Calculated properties

Sc at the Σ5 (210)[001] symmetric tilt grain boundary of Rh (fcc), occupying Rh lattice sites, 6.19 solutes per nm² by PBEsol + Landauer transport (remark: the same calculation in r2SCAN missed its lab check on pure metals' clean boundaries; may not be converged) → ΔγGB (specific resistance change from the clean GB) 0.332 fΩ m², RA product 0.649 fΩ m², mean electron reflectivity 60.3 %, areal Landauer conductance 0.9294 ×10¹⁵ S/m²
Sn guest atoms at the symmetric (11-21)[1-100] tilt boundary of hcp Ru, occupying Ru lattice sites, 1.19 solutes per nm² by PBEsol + Landauer transport (remark: the same calculation in r2SCAN missed its lab check on pure metals' clean boundaries; may not be converged) → ΔγGB (specific resistance change from the clean GB) 0.117 fΩ m², RA product 0.515 fΩ m², mean electron reflectivity 44.5 %, areal Landauer conductance 0.8651 ×10¹⁵ S/m²
H-doped Σ7 (321)[-111] symmetric tilt grain boundary of fcc Cu, solute in interstitial positions, 4.18 per nm² of boundary area by r²SCAN + Landauer transport (remark: this method missed its lab check on pure metals' clean boundaries; may not be converged) → ΔγGB (specific resistance change from the clean GB) 0.105 fΩ m², RA product 0.262 fΩ m², mean electron reflectivity 23.1 %, areal Landauer conductance 0.8813 ×10¹⁵ S/m²
P substituting for Ru at the Σ3 (111)[1-10] symmetric tilt grain boundary in CsCl-type RuAl, 1.62 solute atoms per nm² by LAK + Landauer transport (remark: the same calculation in r2SCAN missed its lab check on pure metals' clean boundaries; may not be converged) → ΔγGB (specific resistance change from the clean GB) 0.47 fΩ m², RA product 1.99 fΩ m², mean electron reflectivity 73.4 %, areal Landauer conductance 0.3683 ×10¹⁵ S/m²